First-principles data

aqueous cleavage of the Si-O bond of Si(OH)2-O in the ring Si(OH)2O(SiH2O) (a cluster model of strained SiO2) by acid hydrolysis with H3O⁺, 3 further explicit waters, etchant at 1 mol/L, associative path / PBE0-D3(BJ)/SMD//B3LYP-D4 (remark: this method missed its lab check; probably too high, as the hydronium must stay beside the bond) / Gibbs energy of the reactant complex relative to the separated reactants (25 °C) 24.9 kJ/mol / Gibbs energy of the first transition state relative to the separated reactants (Si-O forms, 25 °C) 48.0 kJ/mol / Gibbs energy of the first intermediate relative to the separated reactants (adduct, 25 °C) 40.8 kJ/mol / Gibbs energy of the second transition state relative to the separated reactants (H transfer, 25 °C) 39.1 kJ/mol / Gibbs energy of the second intermediate relative to the separated reactants (adduct, 25 °C) 38.4 kJ/mol / Gibbs energy of the third transition state relative to the separated reactants (Si-O breaks and 3 H transfers, 25 °C) 46.2 kJ/mol
Si–N bond cleavage in the silicon oxynitride cluster model Si(OSiH3)3-NHSiH3 by HF in aqueous solution, 3 further explicit waters, etchant at 1 mol/L, associative path / PBE0-D3(BJ)/SMD//B3LYP-D4 (remark: this method missed its lab check) / Gibbs energy of the reactant complex relative to the separated reactants (25 °C) 27.4 kJ/mol / Gibbs energy of the first transition state relative to the separated reactants (Si-F forms and H transfer, 25 °C) 61.0 kJ/mol / Gibbs energy of the first intermediate relative to the separated reactants (adduct, 25 °C) 54.6 kJ/mol / Gibbs energy of the second transition state relative to the separated reactants (H transfer, 25 °C) 51.4 kJ/mol / Gibbs energy of the second intermediate relative to the separated reactants (adduct, 25 °C) 5.0 kJ/mol / Gibbs energy of the third transition state relative to the separated reactants (Si-N breaks, 25 °C) 26.1 kJ/mol
HO2⁻-induced Ge–Si scission in GeH2(SiH3)-SiH3 (a cluster mimicking SiGe) in aqueous medium via a pathway that preserves the reagent's O–O bond, 3 further explicit waters, etchant at 1 mol/L, direct path with no adduct / LC-ωPBE-D3(BJ)/SMD//B3LYP-D4 (remark: this method missed its lab check) / Gibbs energy of the reactant complex relative to the separated reactants (25 °C) 17.9 kJ/mol / Gibbs energy of the intermediate relative to the separated reactants (with the bond broken and a new group on the center, 25 °C) 129.0 kJ/mol / Gibbs energy of the second transition state relative to the separated reactants (H transfer, 25 °C) 127.5 kJ/mol / Gibbs energy of the product complex relative to the separated reactants (25 °C) 31.9 kJ/mol
Si-Si bond cleavage in SiH2(SiH3)-SiH3 (a cluster model of silicon) by HF2⁻ in aqueous solution, 3 further explicit waters, etchant at 1 mol/L, associative path / ωB97M-V/C-PCM//B3LYP-D4 (remark: this method missed its lab check) / Gibbs energy of the reactant complex relative to the separated reactants (25 °C) 35.4 kJ/mol / Gibbs energy of the first transition state relative to the separated reactants (Si-F forms and 2 H transfers, 25 °C) 74.9 kJ/mol / Gibbs energy of the first intermediate relative to the separated reactants (adduct, 25 °C) 64.7 kJ/mol / Gibbs energy of the second intermediate relative to the separated reactants (with the bond broken and a new group on the center, 25 °C) 96.9 kJ/mol / Gibbs energy of the third intermediate relative to the separated reactants (with the bond broken and a new group on the center, 25 °C) 105.6 kJ/mol / Gibbs energy of the fourth transition state relative to the separated reactants (2 H transfers, 25 °C) 103.8 kJ/mol
aqueous-phase silicon–nitrogen bond hydrolysis assisted by HF in silicon nitride modeled as the Si(OH)3-N(SiH3)2 cluster, 3 further explicit waters, etchant at 1 mol/L, associative path / LC-ωPBE-D3(BJ)/SMD//B3LYP-D4 (remark: this method missed its lab check) / Gibbs energy of the reactant complex relative to the separated reactants (25 °C) 22.9 kJ/mol / Gibbs energy of the first transition state relative to the separated reactants (Si-O forms, 25 °C) 84.6 kJ/mol / Gibbs energy of the intermediate relative to the separated reactants (adduct, 25 °C) 59.0 kJ/mol / Gibbs energy of the product complex relative to the separated reactants (25 °C) 4.4 kJ/mol
Sn–O bond cleavage in the tin silicate cluster model Sn(OH)3–OSi(OH)3 by aqueous H2O2 with the reagent's O–O bond left intact, 3 further explicit waters, etchant at 1 mol/L, a path on which the metal first binds the new group / PBE0-D3(BJ)/SMD//B3LYP-D4 (remark: this method missed its lab check; includes the metal's uptake of water; the metal may hold too few waters; forms with a further bridge, which can be much lower, were left out) / Gibbs energy of the reactant complex relative to the separated reactants (25 °C) -33.5 kJ/mol / Gibbs energy of the first transition state relative to the separated reactants (Sn-O forms, 25 °C) -10.5 kJ/mol / Gibbs energy of the first intermediate relative to the separated reactants (with the bond whole and a new group other than water on the metal, 25 °C) -21.3 kJ/mol / Gibbs energy of the second transition state relative to the separated reactants (2 H transfers, 25 °C) 0.4 kJ/mol / Gibbs energy of the second intermediate relative to the separated reactants (with the bond whole and a new group other than water on the metal, 25 °C) -6.3 kJ/mol / Gibbs energy of the third transition state relative to the separated reactants (Sn-O breaks, 25 °C) 13.9 kJ/mol
Si-H scission by HF2⁻ (aq., Si(OSiH3)2(SiH3)-H cluster for native Si oxide), 3 further explicit waters, etchant at 1 mol/L, associative path / ωB97M-V/SMD//B3LYP-D4 (remark: this method missed its lab check) / Gibbs energy of the reactant complex relative to the separated reactants (25 °C) 32.8 kJ/mol / Gibbs energy of the first transition state relative to the separated reactants (Si-O forms and H transfer, 25 °C) 81.2 kJ/mol / Gibbs energy of the first intermediate relative to the separated reactants (adduct, 25 °C) 71.4 kJ/mol / Gibbs energy of the second transition state relative to the separated reactants (Si-F forms, Si-O breaks and H transfer, 25 °C) 94.7 kJ/mol / Gibbs energy of the second intermediate relative to the separated reactants (adduct, 25 °C) 31.1 kJ/mol / Gibbs energy of the third transition state relative to the separated reactants (Si-H breaks and H transfer, 25 °C) 58.4 kJ/mol
Si-O bond breaking by HF2⁻(aq) in SiO2 modeled as a Si(OH)3-OSiH3 cluster, no further explicit waters, etchant at 1 mol/L, associative path / r2SCAN-D4/SMD//B3LYP-D4 (remark: this method missed its lab check; with so few waters the separated reactants lie too high, so the etchant seems too reactive) / Gibbs energy of the reactant complex relative to the separated reactants (25 °C) -15.2 kJ/mol / Gibbs energy of the first transition state relative to the separated reactants (Si-F forms, 25 °C) 22.1 kJ/mol / Gibbs energy of the intermediate relative to the separated reactants (adduct, 25 °C) 7.9 kJ/mol / Gibbs energy of the second transition state relative to the separated reactants (Si-O breaks and H transfer, 25 °C) 19.6 kJ/mol / Gibbs energy of the product complex relative to the separated reactants (25 °C) -18.3 kJ/mol
breaking of the germanium–germanium bond in GeH2(GeH3)-GeH3 (a molecular model of germanium) by the OH⁻ anion with the N(CH3)4⁺ cation in water, 3 further explicit waters, etchant at 1 mol/L, its parts already together, direct path with no adduct / ωB97M-V/C-PCM//B3LYP-D4 (remark: this method missed its lab check) / Gibbs energy of the reactant complex relative to the separated reactants (25 °C) 36.4 kJ/mol / Gibbs energy of the intermediate relative to the separated reactants (with the bond broken and a new group on the center, 25 °C) 72.7 kJ/mol / Gibbs energy of the second transition state relative to the separated reactants (H transfer, 25 °C) 94.0 kJ/mol / Gibbs energy of the product complex relative to the separated reactants (25 °C) 36.0 kJ/mol
aqueous cleavage of the Si-Si bond of Si(OSiH3)2(SiH3)-SiH3 (a cluster model of silicon under its native oxide) by F⁻, 3 further explicit waters, etchant at 1 mol/L, associative path / ωB97M-V/C-PCM//B3LYP-D4 (remark: this method missed its lab check) / Gibbs energy of the reactant complex relative to the separated reactants (25 °C) 25.3 kJ/mol / Gibbs energy of the first intermediate relative to the separated reactants (adduct, 25 °C) 23.4 kJ/mol / Gibbs energy of the second transition state relative to the separated reactants (Si-Si breaks, 25 °C) 45.1 kJ/mol / Gibbs energy of the second intermediate relative to the separated reactants (with the bond broken and a new group on the center, 25 °C) 39.1 kJ/mol / Gibbs energy of the third transition state relative to the separated reactants (H transfer, 25 °C) 58.4 kJ/mol / Gibbs energy of the product complex relative to the separated reactants (25 °C) -97.1 kJ/mol
aqueous cleavage of the Si-N bond of Si(SiH3)(NH2)2-NHSiH3 (a cluster model of silicon-rich nitride) by OH⁻, 3 further explicit waters, etchant at 1 mol/L, associative path / ωB97M-V/SMD//B3LYP-D4 (remark: this method missed its lab check) / Gibbs energy of the reactant complex relative to the separated reactants (25 °C) 34.1 kJ/mol / Gibbs energy of the first transition state relative to the separated reactants (Si-O forms, 25 °C) 49.2 kJ/mol / Gibbs energy of the intermediate relative to the separated reactants (adduct, 25 °C) 20.3 kJ/mol / Gibbs energy of the second transition state relative to the separated reactants (Si-N breaks and H transfer, 25 °C) 50.5 kJ/mol / Gibbs energy of the product complex relative to the separated reactants (25 °C) -23.1 kJ/mol
aqueous reaction of HF2⁻ and NH4⁺ with Si(OH)3-NH2 (a model cluster for Si3N4) that breaks the Si–N bond, 3 further explicit waters, etchant at 1 mol/L, its parts already together, associative path / LC-ωPBE-D3(BJ)/SMD//B3LYP-D4 (remark: this method missed its lab check) / Gibbs energy of the reactant complex relative to the separated reactants (25 °C) 1.3 kJ/mol / Gibbs energy of the first transition state relative to the separated reactants (Si-F forms, 25 °C) 20.4 kJ/mol / Gibbs energy of the intermediate relative to the separated reactants (adduct, 25 °C) -32.1 kJ/mol / Gibbs energy of the second transition state relative to the separated reactants (Si-N breaks, 25 °C) -10.3 kJ/mol / Gibbs energy of the product complex relative to the separated reactants (25 °C) -41.1 kJ/mol
Si–N scission reaction between F⁻ and a water-solvated silicon nitride cluster (Si(NH2)F2-NHSiH3), 3 further explicit waters, etchant at 1 mol/L, associative path / r2SCAN-D4/SMD//B3LYP-D4 (remark: this method missed its lab check) / Gibbs energy of the reactant complex relative to the separated reactants (25 °C) 22.3 kJ/mol / Gibbs energy of the first transition state relative to the separated reactants (Si-O forms, 25 °C) 48.0 kJ/mol / Gibbs energy of the first intermediate relative to the separated reactants (adduct, 25 °C) 20.9 kJ/mol / Gibbs energy of the second transition state relative to the separated reactants (2 H transfers, 25 °C) 37.6 kJ/mol / Gibbs energy of the second intermediate relative to the separated reactants (adduct, 25 °C) 11.6 kJ/mol / Gibbs energy of the third transition state relative to the separated reactants (2 H transfers, 25 °C) 5.0 kJ/mol
neutral aqueous hydrolysis of Si(OH)3–OSiF3 (a cluster mimicking SiO2) at the Si–O bond, 3 further explicit waters, in pure water, associative path / LC-ωPBE-D3(BJ)/SMD//B3LYP-D4 (remark: this method missed its lab check) / Gibbs energy of the reactant complex relative to the separated reactants (25 °C) 7.5 kJ/mol / Gibbs energy of the first transition state relative to the separated reactants (Si-O forms, 25 °C) 44.5 kJ/mol / Gibbs energy of the first intermediate relative to the separated reactants (adduct, 25 °C) 30.2 kJ/mol / Gibbs energy of the second intermediate relative to the separated reactants (adduct, 25 °C) 52.4 kJ/mol / Gibbs energy of the third transition state relative to the separated reactants (Si-O breaks, 25 °C) 76.5 kJ/mol / Gibbs energy of the product complex relative to the separated reactants (25 °C) 23.4 kJ/mol
aqueous-phase Si–O bond scission in the SiO2 cluster model SiF3-OSi(OH)3 by HF in the presence of HCl, 3 further explicit waters, etchant at 1 mol/L, its parts already together, associative path / LC-ωPBE-D3(BJ)/SMD//B3LYP-D4 (remark: this method missed its lab check) / Gibbs energy of the reactant complex relative to the separated reactants (25 °C) 14.1 kJ/mol / Gibbs energy of the first transition state relative to the separated reactants (Si-F forms and H transfer, 25 °C) 31.2 kJ/mol / Gibbs energy of the first intermediate relative to the separated reactants (adduct, 25 °C) 12.2 kJ/mol / Gibbs energy of the second transition state relative to the separated reactants (Si-O forms and H transfer, 25 °C) 34.3 kJ/mol / Gibbs energy of the second intermediate relative to the separated reactants (adduct, 25 °C) 28.9 kJ/mol / Gibbs energy of the third intermediate relative to the separated reactants (adduct, 25 °C) 20.9 kJ/mol
wet chemical oxidation of the Si-Si bond in silicon (cluster model Si(OH)3-SiH3) by aqueous HO2⁻, 1 further explicit water, etchant at 1 mol/L, multistep oxidation / ωB97M-V/C-PCM//B3LYP-D4 (remark: this method missed its lab check; with so few waters the separated reactants lie too high, so the etchant seems too reactive) / Gibbs energy of the reactant complex relative to the separated reactants (25 °C) -27.6 kJ/mol / Gibbs energy of the first transition state relative to the separated reactants (Si-O forms, 25 °C) -8.6 kJ/mol / Gibbs energy of the intermediate relative to the separated reactants (adduct, 25 °C) -26.0 kJ/mol / Gibbs energy of the second transition state relative to the separated reactants (Si-O forms, Si-Si breaks, O-O breaks and H transfer, 25 °C) -1.7 kJ/mol / Gibbs energy of the product complex relative to the separated reactants (25 °C) -567.8 kJ/mol
HO2⁻-induced Al–N scission in Al(OH)2(H2O)-NHAl(OH)2(H2O) (a cluster mimicking AlN) in aqueous medium via a pathway that preserves the reagent's O–O bond, 3 further explicit waters, etchant at 1 mol/L, a path on which the metal first binds the new group / PBE0-D3(BJ)/SMD//B3LYP-D4 (remark: this method missed its lab check; includes the metal's uptake of water; the metal may hold too few waters; forms with a further bridge, which can be much lower, were left out) / Gibbs energy of the reactant complex relative to the separated reactants (25 °C) -57.6 kJ/mol / Gibbs energy of the first transition state relative to the separated reactants (Al-O forms and 2 H transfers, 25 °C) -5.7 kJ/mol / Gibbs energy of the intermediate relative to the separated reactants (with the bond whole and a new group other than water on the metal, 25 °C) -45.1 kJ/mol / Gibbs energy of the second transition state relative to the separated reactants (Al-N breaks, 25 °C) 13.1 kJ/mol / Gibbs energy of the product complex relative to the separated reactants (25 °C) -77.3 kJ/mol
Si-F hydrolysis of Si(OSiH3)(OH)2-F (fluorinated SiO2 cluster model, aqueous, HF-assisted), 3 further explicit waters, etchant at 1 mol/L, associative path / PBE0-D3(BJ)/SMD//B3LYP-D4 (remark: this method missed its lab check) / Gibbs energy of the reactant complex relative to the separated reactants (25 °C) 11.2 kJ/mol / Gibbs energy of the first transition state relative to the separated reactants (Si-O forms and H transfer, 25 °C) 64.9 kJ/mol / Gibbs energy of the intermediate relative to the separated reactants (adduct, 25 °C) 52.1 kJ/mol / Gibbs energy of the second transition state relative to the separated reactants (Si-F breaks and H transfer, 25 °C) 75.8 kJ/mol / Gibbs energy of the product complex relative to the separated reactants (25 °C) 33.4 kJ/mol
aqueous cleavage of the Si-N bond of Si(OPO(OH)2)(OH)2-NHSiH3 (a cluster model of nitride in phosphoric acid) by F⁻, 3 further explicit waters, etchant at 1 mol/L, associative path / ωB97M-V/C-PCM//B3LYP-D4 (remark: this method missed its lab check) / Gibbs energy of the reactant complex relative to the separated reactants (25 °C) -39.8 kJ/mol / Gibbs energy of the first transition state relative to the separated reactants (Si-F forms and H transfer, 25 °C) -14.6 kJ/mol / Gibbs energy of the first intermediate relative to the separated reactants (adduct, 25 °C) -47.1 kJ/mol / Gibbs energy of the second transition state relative to the separated reactants (2 H transfers, 25 °C) 4.2 kJ/mol / Gibbs energy of the second intermediate relative to the separated reactants (adduct, 25 °C) -43.9 kJ/mol / Gibbs energy of the third transition state relative to the separated reactants (Si-N breaks, 25 °C) -37.8 kJ/mol
Ge–O bond-breaking reaction of the GeO2 model cluster Ge(OH)3-OGe(OH)3 with AcOH in water, 3 further explicit waters, etchant at 1 mol/L, associative path / ωB97M-V/C-PCM//B3LYP-D4 (remark: this method missed its lab check) / Gibbs energy of the reactant complex relative to the separated reactants (25 °C) 16.5 kJ/mol / Gibbs energy of the first transition state relative to the separated reactants (Ge-O forms, 25 °C) 59.1 kJ/mol / Gibbs energy of the first intermediate relative to the separated reactants (adduct, 25 °C) 33.6 kJ/mol / Gibbs energy of the second transition state relative to the separated reactants (H transfer, 25 °C) 34.1 kJ/mol / Gibbs energy of the second intermediate relative to the separated reactants (adduct, 25 °C) 28.9 kJ/mol / Gibbs energy of the third transition state relative to the separated reactants (Ge-O breaks, 25 °C) 38.7 kJ/mol
aqueous cleavage of the Si-O bond of SiF2-O in the ring SiF2O(SiH2O)3 (a cluster model of SiO2) by HF with H3O⁺, 3 further explicit waters, etchant at 1 mol/L, its parts already together, associative path / ωB97M-V/C-PCM//B3LYP-D4 (remark: this method missed its lab check) / Gibbs energy of the reactant complex relative to the separated reactants (25 °C) 43.6 kJ/mol / Gibbs energy of the first transition state relative to the separated reactants (Si-F forms and H transfer, 25 °C) 74.4 kJ/mol / Gibbs energy of the first intermediate relative to the separated reactants (adduct, 25 °C) 64.8 kJ/mol / Gibbs energy of the second intermediate relative to the separated reactants (adduct, 25 °C) 59.1 kJ/mol / Gibbs energy of the third intermediate relative to the separated reactants (adduct, 25 °C) 60.3 kJ/mol / Gibbs energy of the product complex relative to the separated reactants (25 °C) 55.6 kJ/mol
the aqueous cleavage of the Si-O bond of Si(CH3)3-OH (a cluster model of a low-k organosilicate) by HF with H3O⁺, 3 further explicit waters, etchant at 1 mol/L, its parts already together, direct path with no adduct / LC-ωPBE-D3(BJ)/SMD//B3LYP-D4 (remark: this method missed its lab check) / Gibbs energy of the reactant complex relative to the separated reactants (25 °C) 22.7 kJ/mol / Gibbs energy of the transition state relative to the separated reactants (Si-F forms, Si-O breaks and 3 H transfers, 25 °C) 59.6 kJ/mol / Gibbs energy of the product complex relative to the separated reactants (25 °C) -6.3 kJ/mol
F⁻-mediated Si–N bond scission in aqueous solution at a Si(OH)-NH vertex of the Si4(NH)6 cage (silicon nitride cluster model, H on the other vertices), 3 further explicit waters, etchant at 1 mol/L, associative path / ωB97M-V/SMD//B3LYP-D4 (remark: this method missed its lab check) / Gibbs energy of the reactant complex relative to the separated reactants (25 °C) 16.0 kJ/mol / Gibbs energy of the first transition state relative to the separated reactants (Si-F forms, 25 °C) 47.3 kJ/mol / Gibbs energy of the first intermediate relative to the separated reactants (adduct, 25 °C) 33.2 kJ/mol / Gibbs energy of the second transition state relative to the separated reactants (H transfer, 25 °C) 51.8 kJ/mol / Gibbs energy of the second intermediate relative to the separated reactants (adduct, 25 °C) 42.5 kJ/mol / Gibbs energy of the third transition state relative to the separated reactants (Si-N breaks, 25 °C) 45.5 kJ/mol
the aqueous cleavage of the In-O bond of In(OH)2(H2O)-OGa(OH)2(H2O) (a cluster model of an oxide of In, Ga, Zn or Sn, such as IGZO or ITO) by F⁻, 3 further explicit waters, etchant at 1 mol/L, a path on which the metal first binds the new group / PBE0-D3(BJ)/SMD//B3LYP-D4 (remark: this method missed its lab check; includes the metal's uptake of water; the metal may hold too few waters; forms with a further bridge, which can be much lower, were left out) / Gibbs energy of the reactant complex relative to the separated reactants (25 °C) -24.2 kJ/mol / Gibbs energy of the first transition state relative to the separated reactants (In-F forms, 25 °C) 4.8 kJ/mol / Gibbs energy of the intermediate relative to the separated reactants (with the bond whole and a new group other than water on the metal, 25 °C) -28.4 kJ/mol / Gibbs energy of the second transition state relative to the separated reactants (In-O breaks, 25 °C) -1.7 kJ/mol / Gibbs energy of the product complex relative to the separated reactants (25 °C) -13.7 kJ/mol
the aqueous cleavage of the Si-N bond of SiH-NH at a corner of the cage Si4(NH)6, whose other corners bear H (a cluster model of silicon nitride) by water (helped by H3PO4), 3 further explicit waters, etchant at 1 mol/L, associative path / ωB97M-V/C-PCM//B3LYP-D4 (remark: this method missed its lab check) / Gibbs energy of the reactant complex relative to the separated reactants (25 °C) 9.9 kJ/mol / Gibbs energy of the intermediate relative to the separated reactants (adduct, 25 °C) 10.0 kJ/mol / Gibbs energy of the product complex relative to the separated reactants (25 °C) -111.3 kJ/mol
aqueous reaction of HCl with TaO(OH)2-NHTaO(OH)2 (a model cluster for the oxidised surface of tantalum nitride) that breaks the Ta–N bond, 3 further explicit waters, etchant at 1 mol/L, its parts already together / PBE0-D3(BJ)/SMD//B3LYP-D4 (remark: this method missed its lab check; includes the metal's uptake of water; the metal may hold too few waters; forms with a further bridge, which can be much lower, were left out) / Gibbs energy of the reactant complex relative to the separated reactants (25 °C) -101.7 kJ/mol / Gibbs energy of the product complex relative to the separated reactants (25 °C) -163.4 kJ/mol
aqueous oxidation of the Si-P bond of SiH2(OH)-PH2 (a cluster model of phosphorus-doped silicon) by HO2⁻, 3 further explicit waters, etchant at 1 mol/L, multistep oxidation / r2SCAN-D4/SMD//B3LYP-D4 (remark: this method missed its lab check) / Gibbs energy of the reactant complex relative to the separated reactants (25 °C) -19.5 kJ/mol / Gibbs energy of the first transition state relative to the separated reactants (Si-O forms, 25 °C) 17.3 kJ/mol / Gibbs energy of the intermediate relative to the separated reactants (adduct, 25 °C) -7.0 kJ/mol / Gibbs energy of the second transition state relative to the separated reactants (P-O forms, Si-P breaks, O-O breaks and H transfer, 25 °C) -14.2 kJ/mol / Gibbs energy of the product complex relative to the separated reactants (25 °C) -410.5 kJ/mol
aqueous Si(GeH3)F2-GeH3 + F⁻ reaction (Si–Ge cleavage, SiGe cluster model), 3 further explicit waters, etchant at 1 mol/L, associative path / ωB97M-V/C-PCM//B3LYP-D4 (remark: this method missed its lab check) / Gibbs energy of the reactant complex relative to the separated reactants (25 °C) 29.6 kJ/mol / Gibbs energy of the first intermediate relative to the separated reactants (adduct, 25 °C) -16.3 kJ/mol / Gibbs energy of the second transition state relative to the separated reactants (Si-Ge breaks, 25 °C) 24.3 kJ/mol / Gibbs energy of the second intermediate relative to the separated reactants (with the bond broken and a new group on the center, 25 °C) 10.3 kJ/mol / Gibbs energy of the third intermediate relative to the separated reactants (with the bond broken and a new group on the center, 25 °C) 2.7 kJ/mol / Gibbs energy of the fourth transition state relative to the separated reactants (2 H transfers, 25 °C) 4.6 kJ/mol
aqueous cleavage of the Si-N bond of Si(OH)3-NHSiH3 (a cluster model of silicon nitride) by HO2⁻ (keeping its O-O bond), 3 further explicit waters, etchant at 1 mol/L, associative path / LC-ωPBE-D3(BJ)/SMD//B3LYP-D4 (remark: this method missed its lab check) / Gibbs energy of the reactant complex relative to the separated reactants (25 °C) -12.7 kJ/mol / Gibbs energy of the first transition state relative to the separated reactants (Si-O forms, 25 °C) 36.6 kJ/mol / Gibbs energy of the first intermediate relative to the separated reactants (adduct, 25 °C) 12.7 kJ/mol / Gibbs energy of the second transition state relative to the separated reactants (H transfer, 25 °C) 39.1 kJ/mol / Gibbs energy of the second intermediate relative to the separated reactants (adduct, 25 °C) 25.2 kJ/mol / Gibbs energy of the third transition state relative to the separated reactants (H transfer, 25 °C) 29.6 kJ/mol
breaking of the silicon–silicon bond in Si(SiH3)2(OH)-SiH3 (a molecular model of silicon) by the F⁻ anion with the NH4⁺ cation in water, 3 further explicit waters, etchant at 1 mol/L, its parts already together, associative path / r2SCAN-D4/SMD//B3LYP-D4 (remark: this method missed its lab check) / Gibbs energy of the reactant complex relative to the separated reactants (25 °C) 14.3 kJ/mol / Gibbs energy of the first transition state relative to the separated reactants (Si-F forms, 25 °C) 49.3 kJ/mol / Gibbs energy of the first intermediate relative to the separated reactants (adduct, 25 °C) 41.8 kJ/mol / Gibbs energy of the second intermediate relative to the separated reactants (with the bond broken and a new group on the center, 25 °C) 65.4 kJ/mol / Gibbs energy of the product complex relative to the separated reactants (25 °C) -58.9 kJ/mol
Si nitride Si-N bond cleavage by OH⁻ (Si(OH)3-NHSiH3 cluster, aqueous phase), 3 further explicit waters, etchant at 1 mol/L, associative path / ωB97M-V/C-PCM//B3LYP-D4 (remark: this method missed its lab check) / Gibbs energy of the reactant complex relative to the separated reactants (25 °C) -13.4 kJ/mol / Gibbs energy of the first transition state relative to the separated reactants (Si-O forms, 25 °C) 33.9 kJ/mol / Gibbs energy of the first intermediate relative to the separated reactants (adduct, 25 °C) 4.6 kJ/mol / Gibbs energy of the second transition state relative to the separated reactants (H transfer, 25 °C) 45.4 kJ/mol / Gibbs energy of the second intermediate relative to the separated reactants (adduct, 25 °C) 32.8 kJ/mol / Gibbs energy of the third transition state relative to the separated reactants (Si-N breaks, 25 °C) 29.8 kJ/mol
the aqueous cleavage of the B-N bond of B(NH2)(OH)-NHB(NH2)2 (a cluster model of boron nitride) by OH⁻, 3 further explicit waters, etchant at 1 mol/L, associative path / ωB97M-V/C-PCM//B3LYP-D4 (remark: this method missed its lab check) / Gibbs energy of the reactant complex relative to the separated reactants (25 °C) 28.4 kJ/mol / Gibbs energy of the first transition state relative to the separated reactants (B-O forms, 25 °C) 84.9 kJ/mol / Gibbs energy of the first intermediate relative to the separated reactants (adduct, 25 °C) 44.2 kJ/mol / Gibbs energy of the second transition state relative to the separated reactants (H transfer, 25 °C) 75.1 kJ/mol / Gibbs energy of the second intermediate relative to the separated reactants (adduct, 25 °C) 61.6 kJ/mol / Gibbs energy of the third transition state relative to the separated reactants (B-N breaks, 25 °C) 59.8 kJ/mol